DFT results

polar orthorhombic hafnium oxide in Pca2$_{1}$, no. 29, O interstitial, spin state with total moment 1 μB for defect charge -1 and 0 μB for defect charge -2 by DD-r2SCAN (remark: one charge is never the lowest (negative U); such values missed their lab check) -> vertical emission energy for radiative electron capture at charge state -1 2.72 eV, E$_{opt}$ (vertical), electron photoionization to the conduction band from charge -2 6.14 eV, classical (Franck-Condon) emission energy for radiative hole capture at charge -2 0.74 eV, Franck-Condon photoionization energy for hole release from charge -1 4.16 eV
alpha-quartz SiO2 in P3221, C on Si's site next to a vacancy of O, net spin 0 μB at charge 0 and 1 μB at charge -1, in a metastable form at charge -1 by DFT (r2SCAN) (remark: from an extrapolated curve; such values missed their lab check) -> energy released on relaxing charge state -1 from the equilibrium geometry of charge state 0 to its own 1.90 eV